Relaxed structures from a DFT study of CH3 adsorbed on Al-terminated Al3Ta(110) precovered with 7.2 Br per nm²

They can include metastable forms and reference structures, such as a clean host or a free molecule. Learned potentials proposed many of the starting structures, and made any amorphous part.

A slab (Al66Br10CH3Ta18), relaxed in rev-vdW-DF2 with the first 48 atoms held:
98
Lattice="10.8783 0 0 -2.7196 12.8247 0 0 0 25" pbc="T T F"
Al 1.36 2.138 6
Al 4.079 2.138 6
Al 6.799 2.138 6
Al 9.518 2.138 6
Al -1.36 6.412 6
Al 1.36 6.412 6
Al 4.079 6.412 6
Al 6.799 6.412 6
Al -1.36 10.687 6
Al 1.36 10.687 6
Al 4.079 10.687 6
Al 6.799 10.687 6
Al 0 0 7.36
Ta 2.72 0 7.36
Al 5.439 0 7.36
Ta 8.159 0 7.36
Ta 0 4.275 7.36
Al 2.72 4.275 7.36
Ta 5.439 4.275 7.36
Al 8.159 4.275 7.36
Al 0 8.55 7.36
Ta 2.72 8.55 7.36
Al 5.439 8.55 7.36
Ta 8.159 8.55 7.36
Al 1.36 2.138 8.72
Al 4.079 2.138 8.72
Al 6.799 2.138 8.72
Al 9.518 2.138 8.72
Al -1.36 6.412 8.72
Al 1.36 6.412 8.72
Al 4.079 6.412 8.72
Al 6.799 6.412 8.72
Al -1.36 10.687 8.72
Al 1.36 10.687 8.72
Al 4.079 10.687 8.72
Al 6.799 10.687 8.72
Ta 0 0 10.079
Al 2.72 0 10.079
Ta 5.439 0 10.079
Al 8.159 0 10.079
Al 0 4.275 10.079
Ta 2.72 4.275 10.079
Al 5.439 4.275 10.079
Ta 8.159 4.275 10.079
Ta 0 8.55 10.079
Al 2.72 8.55 10.079
Ta 5.439 8.55 10.079
Al 8.159 8.55 10.079
Al 9.534 2.142 11.427
Al 4.068 2.153 11.423
Al 6.816 2.156 11.432
Al 1.344 6.378 11.396
Al 4.09 6.406 11.389
Al 6.822 6.455 11.445
Al -1.365 10.699 11.392
Al 6.775 10.701 11.404
Al 1.356 2.135 11.455
Al -1.359 6.426 11.609
Al 1.358 10.655 11.575
Al 4.065 10.653 11.578
Ta 5.458 4.297 12.715
Ta 2.693 8.415 12.69
Ta 2.723 0.027 12.767
Ta 8.147 0.029 12.761
Ta 0.015 4.218 12.805
Ta 8.114 8.652 12.784
Al 0.004 0.031 12.925
Al 5.433 0.02 12.892
Al 2.729 4.256 12.945
Al -0.009 8.612 12.898
Al 5.407 8.56 12.926
Al 8.178 4.286 12.966
Al 4.113 2.184 14.126
Al 1.267 6.428 14.056
Al 4.008 6.406 14.08
Al -1.36 10.742 14.065
Al 6.757 10.739 14.073
Al 9.502 2.068 14.158
Al 6.785 2.19 14.159
Al 6.703 6.345 14.151
Al 1.395 2.122 14.269
Br 2.731 9.783 15.01
Al 1.017 11.821 15.004
Al 4.389 11.888 15.031
Al -0.625 4.873 15.349
Br 8.588 7.435 15.251
Br -0.141 1.386 16.239
Br 5.211 6.676 16.236
Br 3.143 2.788 16.286
Br 7.234 2.553 16.458
Br 1.41 6.439 16.472
Br -0.623 10.601 16.48
Br 6.001 10.729 16.528
Br 2.61 12.551 16.77
H 8.377 4.878 17.151
C 9.474 4.87 17.163
H 9.802 3.983 17.727
H -1.052 5.767 17.689

A slab (Al66Br10CH3Ta18), relaxed in rev-vdW-DF2 with the first 48 atoms held:
98
Lattice="10.8783 0 0 -2.7196 12.8247 0 0 0 25" pbc="T T F"
Al 1.36 2.138 6
Al 4.079 2.138 6
Al 6.799 2.138 6
Al 9.518 2.138 6
Al -1.36 6.412 6
Al 1.36 6.412 6
Al 4.079 6.412 6
Al 6.799 6.412 6
Al -1.36 10.687 6
Al 1.36 10.687 6
Al 4.079 10.687 6
Al 6.799 10.687 6
Al 0 0 7.36
Ta 2.72 0 7.36
Al 5.439 0 7.36
Ta 8.159 0 7.36
Ta 0 4.275 7.36
Al 2.72 4.275 7.36
Ta 5.439 4.275 7.36
Al 8.159 4.275 7.36
Al 0 8.55 7.36
Ta 2.72 8.55 7.36
Al 5.439 8.55 7.36
Ta 8.159 8.55 7.36
Al 1.36 2.138 8.72
Al 4.079 2.138 8.72
Al 6.799 2.138 8.72
Al 9.518 2.138 8.72
Al -1.36 6.412 8.72
Al 1.36 6.412 8.72
Al 4.079 6.412 8.72
Al 6.799 6.412 8.72
Al -1.36 10.687 8.72
Al 1.36 10.687 8.72
Al 4.079 10.687 8.72
Al 6.799 10.687 8.72
Ta 0 0 10.079
Al 2.72 0 10.079
Ta 5.439 0 10.079
Al 8.159 0 10.079
Al 0 4.275 10.079
Ta 2.72 4.275 10.079
Al 5.439 4.275 10.079
Ta 8.159 4.275 10.079
Ta 0 8.55 10.079
Al 2.72 8.55 10.079
Ta 5.439 8.55 10.079
Al 8.159 8.55 10.079
Al 4.075 2.133 11.406
Al 6.816 2.139 11.419
Al 1.352 6.417 11.39
Al 4.052 6.391 11.43
Al 6.775 6.411 11.402
Al 9.508 6.435 11.423
Al -1.351 10.669 11.428
Al 6.782 10.689 11.425
Al 1.388 10.648 11.45
Al 1.351 2.166 11.581
Al 9.53 2.19 11.593
Al 4.076 10.655 11.606
Ta 5.426 4.268 12.716
Ta 0.001 4.408 12.682
Ta 8.113 8.533 12.706
Ta 2.678 8.452 12.758
Ta 0.018 12.798 12.772
Ta 8.181 0.016 12.863
Al 2.708 4.256 12.896
Al 8.162 4.319 12.943
Al 5.407 8.5 12.895
Al -2.701 12.811 12.908
Al -0.039 8.509 12.957
Al 2.738 12.774 12.989
Al 4.099 2.158 14.072
Al 6.791 2.225 14.085
Al 1.333 6.382 14.092
Al 6.809 6.424 14.103
Al -1.475 10.577 14.133
Al 6.742 10.601 14.096
Al 1.189 10.73 14.139
Al 9.487 6.426 14.226
Al 4.085 6.312 14.257
Al 9.317 1.258 14.945
Al 1.762 0.941 15.04
Br 0.155 3.112 15.022
Br 3.035 9.595 15.248
Al 4.484 11.913 15.25
Br 2.365 5.921 16.254
Br 5.771 6.653 16.281
Br -0.284 10.285 16.294
Br 7.798 2.675 16.369
Br 3.35 2.172 16.517
Br 6.19 10.29 16.459
Br -1.341 6.44 16.573
Br 0.049 0.315 16.75
H 5.459 0.308 16.774
C 3.571 12.429 16.924
H 3.174 11.531 17.422
H 7.004 0.078 17.613

A slab (Al66Br10CH3Ta18), relaxed in rev-vdW-DF2 with the first 48 atoms held:
98
Lattice="10.8783 0 0 -2.7196 12.8247 0 0 0 25" pbc="T T F"
Al 1.36 2.138 6
Al 4.079 2.138 6
Al 6.799 2.138 6
Al 9.518 2.138 6
Al -1.36 6.412 6
Al 1.36 6.412 6
Al 4.079 6.412 6
Al 6.799 6.412 6
Al -1.36 10.687 6
Al 1.36 10.687 6
Al 4.079 10.687 6
Al 6.799 10.687 6
Al 0 0 7.36
Ta 2.72 0 7.36
Al 5.439 0 7.36
Ta 8.159 0 7.36
Ta 0 4.275 7.36
Al 2.72 4.275 7.36
Ta 5.439 4.275 7.36
Al 8.159 4.275 7.36
Al 0 8.55 7.36
Ta 2.72 8.55 7.36
Al 5.439 8.55 7.36
Ta 8.159 8.55 7.36
Al 1.36 2.138 8.72
Al 4.079 2.138 8.72
Al 6.799 2.138 8.72
Al 9.518 2.138 8.72
Al -1.36 6.412 8.72
Al 1.36 6.412 8.72
Al 4.079 6.412 8.72
Al 6.799 6.412 8.72
Al -1.36 10.687 8.72
Al 1.36 10.687 8.72
Al 4.079 10.687 8.72
Al 6.799 10.687 8.72
Ta 0 0 10.079
Al 2.72 0 10.079
Ta 5.439 0 10.079
Al 8.159 0 10.079
Al 0 4.275 10.079
Ta 2.72 4.275 10.079
Al 5.439 4.275 10.079
Ta 8.159 4.275 10.079
Ta 0 8.55 10.079
Al 2.72 8.55 10.079
Ta 5.439 8.55 10.079
Al 8.159 8.55 10.079
Al 1.364 2.142 11.416
Al 9.507 2.137 11.414
Al 4.09 6.449 11.389
Al 6.799 6.413 11.393
Al 9.508 6.376 11.39
Al 1.356 10.683 11.417
Al 4.091 10.687 11.415
Al 1.36 6.412 11.474
Al 4.079 2.202 11.598
Al 6.787 2.186 11.577
Al -1.359 10.623 11.599
Al 6.811 10.639 11.577
Ta -0.012 4.263 12.709
Ta 5.439 4.423 12.69
Ta 8.16 8.402 12.691
Ta 2.732 8.561 12.715
Ta 8.159 0 12.847
Ta 2.72 0 12.857
Al 5.437 0.01 12.907
Al 2.712 4.332 12.943
Al 8.139 4.28 12.904
Al 0.008 8.489 12.945
Al 5.46 8.545 12.903
Al -2.717 12.814 12.906
Al 1.337 2.237 14.084
Al 9.527 2.227 14.085
Al -1.326 6.358 14.089
Al 4.046 6.466 14.086
Al 1.382 10.587 14.085
Al 4.071 10.599 14.087
Al 6.801 6.413 14.187
Al 1.363 6.403 14.342
Al 7.081 1.123 14.997
Al 3.784 1.159 14.994
Br 5.447 3.135 15.028
Br 8.154 9.69 15.03
Al -1.065 11.671 14.995
Al 6.52 11.7 14.995
Br 8.566 6.088 16.292
C 1.29 6.373 16.342
Br 5.087 6.741 16.279
Br 8.594 2.402 16.487
Br 2.282 2.531 16.457
Br 0.441 10.314 16.466
Br 5.005 10.428 16.49
Br 5.407 0.307 16.741
H 0.802 5.45 16.69
H 0.701 7.23 16.705
Br 8.193 12.525 16.739
H 2.291 6.437 16.794

A slab (Al66Br10CH3Ta18), relaxed in rev-vdW-DF2 with the first 48 atoms held:
98
Lattice="10.8783 0 0 -2.7196 12.8247 0 0 0 25" pbc="T T F"
Al 1.36 2.138 6
Al 4.079 2.138 6
Al 6.799 2.138 6
Al 9.518 2.138 6
Al -1.36 6.412 6
Al 1.36 6.412 6
Al 4.079 6.412 6
Al 6.799 6.412 6
Al -1.36 10.687 6
Al 1.36 10.687 6
Al 4.079 10.687 6
Al 6.799 10.687 6
Al 0 0 7.36
Ta 2.72 0 7.36
Al 5.439 0 7.36
Ta 8.159 0 7.36
Ta 0 4.275 7.36
Al 2.72 4.275 7.36
Ta 5.439 4.275 7.36
Al 8.159 4.275 7.36
Al 0 8.55 7.36
Ta 2.72 8.55 7.36
Al 5.439 8.55 7.36
Ta 8.159 8.55 7.36
Al 1.36 2.138 8.72
Al 4.079 2.138 8.72
Al 6.799 2.138 8.72
Al 9.518 2.138 8.72
Al -1.36 6.412 8.72
Al 1.36 6.412 8.72
Al 4.079 6.412 8.72
Al 6.799 6.412 8.72
Al -1.36 10.687 8.72
Al 1.36 10.687 8.72
Al 4.079 10.687 8.72
Al 6.799 10.687 8.72
Ta 0 0 10.079
Al 2.72 0 10.079
Ta 5.439 0 10.079
Al 8.159 0 10.079
Al 0 4.275 10.079
Ta 2.72 4.275 10.079
Al 5.439 4.275 10.079
Ta 8.159 4.275 10.079
Ta 0 8.55 10.079
Al 2.72 8.55 10.079
Ta 5.439 8.55 10.079
Al 8.159 8.55 10.079
Al 9.508 2.135 11.414
Al 1.384 2.153 11.437
Al 1.325 6.423 11.4
Al 4.062 6.42 11.433
Al 6.777 6.405 11.397
Al 9.487 6.399 11.426
Al 1.352 10.689 11.408
Al 4.093 10.676 11.434
Al 4.102 2.178 11.481
Al 6.823 10.646 11.46
Al 6.793 2.153 11.606
Al -1.362 10.659 11.588
Ta -0.026 4.287 12.719
Ta 5.393 4.357 12.741
Ta 2.68 8.537 12.705
Ta 2.749 0.004 12.769
Ta 8.121 8.455 12.754
Ta 5.472 12.789 12.8
Al 8.136 4.283 12.883
Al 2.696 4.353 12.932
Al -0.027 8.52 12.89
Al 5.458 0.021 12.991
Al 5.406 8.513 12.951
Al -2.685 12.773 12.981
Al 1.306 2.229 14.122
Al 9.514 2.162 14.076
Al 1.351 6.43 14.105
Al 6.752 6.409 14.102
Al 1.347 10.631 14.065
Al 3.987 10.586 14.138
Al 3.847 2.069 14.194
Al 4.033 6.456 14.233
Al 6.66 10.724 14.165
Al 9.498 6.343 14.251
Al 7.332 0.801 15.199
Br 5.746 3.151 15.204
Br 8.569 9.656 15.231
Al -0.804 11.992 15.161
C 2.562 2.749 15.822
H 2.826 3.804 15.989
Br 5.242 10.04 16.216
H 1.548 2.611 16.257
Br 7.723 5.985 16.275
Br 0.245 6.792 16.252
H 3.167 2.102 16.487
Br 8.925 2.382 16.459
Br 0.813 10.51 16.473
Br 3.957 6.367 16.587
Br 6.036 0.204 17.027
Br -2.018 12.789 16.972

A slab (Al66Br10CH3Ta18), relaxed in rev-vdW-DF2 with the first 48 atoms held:
98
Lattice="10.8783 0 0 -2.7196 12.8247 0 0 0 25" pbc="T T F"
Al 1.36 2.138 6
Al 4.079 2.138 6
Al 6.799 2.138 6
Al 9.518 2.138 6
Al -1.36 6.412 6
Al 1.36 6.412 6
Al 4.079 6.412 6
Al 6.799 6.412 6
Al -1.36 10.687 6
Al 1.36 10.687 6
Al 4.079 10.687 6
Al 6.799 10.687 6
Al 0 0 7.36
Ta 2.72 0 7.36
Al 5.439 0 7.36
Ta 8.159 0 7.36
Ta 0 4.275 7.36
Al 2.72 4.275 7.36
Ta 5.439 4.275 7.36
Al 8.159 4.275 7.36
Al 0 8.55 7.36
Ta 2.72 8.55 7.36
Al 5.439 8.55 7.36
Ta 8.159 8.55 7.36
Al 1.36 2.138 8.72
Al 4.079 2.138 8.72
Al 6.799 2.138 8.72
Al 9.518 2.138 8.72
Al -1.36 6.412 8.72
Al 1.36 6.412 8.72
Al 4.079 6.412 8.72
Al 6.799 6.412 8.72
Al -1.36 10.687 8.72
Al 1.36 10.687 8.72
Al 4.079 10.687 8.72
Al 6.799 10.687 8.72
Ta 0 0 10.079
Al 2.72 0 10.079
Ta 5.439 0 10.079
Al 8.159 0 10.079
Al 0 4.275 10.079
Ta 2.72 4.275 10.079
Al 5.439 4.275 10.079
Ta 8.159 4.275 10.079
Ta 0 8.55 10.079
Al 2.72 8.55 10.079
Ta 5.439 8.55 10.079
Al 8.159 8.55 10.079
Al 4.08 2.134 11.408
Al 6.813 2.132 11.419
Al 1.34 6.426 11.391
Al 4.051 6.39 11.425
Al 6.792 6.402 11.403
Al 9.508 6.433 11.42
Al -1.349 10.673 11.424
Al 1.393 10.659 11.439
Al 6.777 10.681 11.426
Al 1.359 2.181 11.586
Al 9.524 2.189 11.587
Al 4.072 10.652 11.612
Ta 5.442 4.263 12.715
Ta -0.009 4.416 12.694
Ta 2.666 8.46 12.745
Ta 8.127 8.531 12.705
Ta 0.018 12.805 12.768
Ta 8.175 0.007 12.863
Al 2.713 4.273 12.927
Al 8.17 4.304 12.923
Al -0.039 8.531 12.922
Al 5.415 8.488 12.921
Al -2.703 12.82 12.908
Al 2.736 12.783 12.988
Al 4.098 2.166 14.077
Al 6.796 2.224 14.087
Al 1.366 6.405 14.092
Al 6.756 6.396 14.107
Al -1.472 10.593 14.128
Al 6.748 10.603 14.096
Al 1.191 10.734 14.116
Al 4.081 6.334 14.205
Al 9.478 6.451 14.254
Al 1.76 0.93 15.047
Al 9.3 1.211 14.964
Br 0.127 3.094 15.026
Br 2.992 9.578 15.246
Al 4.464 11.865 15.239
Br 7.709 6.23 16.31
Br 0.295 6.758 16.252
Br -0.314 10.389 16.305
Br 7.779 2.571 16.403
Br 6.165 10.147 16.424
Br 3.32 2.184 16.52
Br 3.958 6.216 16.549
Br 0.013 0.277 16.745
H 5.479 0.255 16.806
C 3.584 12.363 16.937
H 3.182 11.461 17.424
H 4.312 12.815 17.628

A slab (Al66Br10Ta18), relaxed in rev-vdW-DF2 with the first 48 atoms held:
94
Lattice="10.8783 0 0 -2.7196 12.8247 0 0 0 25" pbc="T T F"
Al 1.36 2.138 6
Al 4.079 2.138 6
Al 6.799 2.138 6
Al 9.518 2.138 6
Al -1.36 6.412 6
Al 1.36 6.412 6
Al 4.079 6.412 6
Al 6.799 6.412 6
Al -1.36 10.687 6
Al 1.36 10.687 6
Al 4.079 10.687 6
Al 6.799 10.687 6
Al 0 0 7.36
Ta 2.72 0 7.36
Al 5.439 0 7.36
Ta 8.159 0 7.36
Ta 0 4.275 7.36
Al 2.72 4.275 7.36
Ta 5.439 4.275 7.36
Al 8.159 4.275 7.36
Al 0 8.55 7.36
Ta 2.72 8.55 7.36
Al 5.439 8.55 7.36
Ta 8.159 8.55 7.36
Al 1.36 2.138 8.72
Al 4.079 2.138 8.72
Al 6.799 2.138 8.72
Al 9.518 2.138 8.72
Al -1.36 6.412 8.72
Al 1.36 6.412 8.72
Al 4.079 6.412 8.72
Al 6.799 6.412 8.72
Al -1.36 10.687 8.72
Al 1.36 10.687 8.72
Al 4.079 10.687 8.72
Al 6.799 10.687 8.72
Ta 0 0 10.079
Al 2.72 0 10.079
Ta 5.439 0 10.079
Al 8.159 0 10.079
Al 0 4.275 10.079
Ta 2.72 4.275 10.079
Al 5.439 4.275 10.079
Ta 8.159 4.275 10.079
Ta 0 8.55 10.079
Al 2.72 8.55 10.079
Ta 5.439 8.55 10.079
Al 8.159 8.55 10.079
Al 6.805 2.146 11.395
Al 9.53 2.138 11.428
Al 4.074 2.151 11.434
Al 1.343 6.387 11.396
Al 4.086 6.41 11.405
Al -1.365 10.7 11.39
Al 6.774 10.697 11.404
Al 1.36 2.134 11.451
Al 6.82 6.458 11.453
Al -1.359 6.44 11.596
Al 4.063 10.644 11.572
Al 1.354 10.651 11.579
Ta 5.47 4.294 12.739
Ta 2.683 8.42 12.721
Ta 2.728 0.04 12.771
Ta 8.143 0.019 12.766
Ta 0.007 4.219 12.783
Ta 8.116 8.657 12.789
Al 0.004 0.037 12.924
Al 5.435 0.005 12.863
Al 8.182 4.303 12.94
Al -0.015 8.592 12.907
Al 5.4 8.551 12.94
Al 2.728 4.255 12.951
Al 6.802 2.179 14.02
Al 9.498 2.092 14.15
Al 1.264 6.396 14.061
Al 3.985 6.404 14.114
Al 6.781 10.733 14.078
Al -1.332 10.752 14.065
Al 4.134 2.187 14.151
Al 6.651 6.324 14.179
Al 1.388 2.125 14.264
Al 4.391 11.841 15.005
Al 1.029 11.908 15.011
Br 2.709 9.824 15.067
Al -0.826 4.921 15.193
Br 8.517 7.434 15.265
Br -0.162 1.315 16.211
Br 3.074 2.833 16.282
Br 5.103 6.667 16.302
Br -0.568 10.706 16.517
Br 6.003 10.697 16.521
Br 0.838 6.259 16.556
Br 2.769 12.788 16.708
Br 8.532 4.192 16.822
